Computed values

When V3Mo2 (R-3m, no. 166) (-1.5% uniaxial strain along [11-20]) is calculated with r2SCAN, the N(E) within ~0.2 eV of E_F is 0.779 states/eV per atom, the E(ε) − E(0) is 1.651 meV per atom and the σ_uniaxial (tensile > 0) is -2.776 GPa.
When Ta4VPd (Amm2, no. 38) (+2% uniaxial strain along [100]) is calculated with r2SCAN, the N(E) within ~0.2 eV of E_F is 0.883 states/eV per atom, the E(ε) − E(0) is 3.163 meV per atom and the σ_uniaxial (tensile > 0) is 2.986 GPa.
When ordered WSi1.5Ge0.5 (Amm2, no. 38) (+2.4% uniaxial strain along [100], other dimensions held) is calculated with LAK, the N(E) within ~0.2 eV of E_F is 0.075 states/eV per atom.
We ran MS2 on ordered W0.6Mo0.4 (Fmmm, no. 69) (+1.5% uniaxial strain along [001]) and found that its N(E) within ~0.2 eV of E_F is 0.514 states/eV per atom and its σ_uniaxial (tensile > 0) is 5.349 GPa.